{"formula": "substrate-free HfO2 film with a thickness of 8 cation layers, cut parallel to the (011) plane of the polar Pca21 crystal", "case": "bulk P along [001], NH-substituted surfaces (3 O replaced per 37 Å² on each)", "xc": "HSE06 on r2SCAN+rVV10 geometries", "remark": "not checked against measurements; it may have no barrier to the lower form; sensitive to the arrangement of H; only metastable; the k-mesh can miss a band edge", "ionisation energy at the polarisation's negative face [eV]": 5.09, "P− surface electron affinity [eV]": 1.78}
{"formula": "antipolar o-Hf0.5Zr0.5O2 (100) film (Pbca, freestanding, 6 cation layers thick)", "case": "indices based on a 10.0 × 5.2 × 5.1 Å unit cell, layered Hf/Zr ordering, 1 adsorbed HCl per face, 27 Å² surface cell", "xc": "r2SCAN+rVV10", "remark": "the same calculation in HSE06 missed its lab check; sensitive to the arrangement of H; the k-mesh can miss a band edge", "bulk-referenced ionization potential (average of the two surfaces) [eV]": 8.37}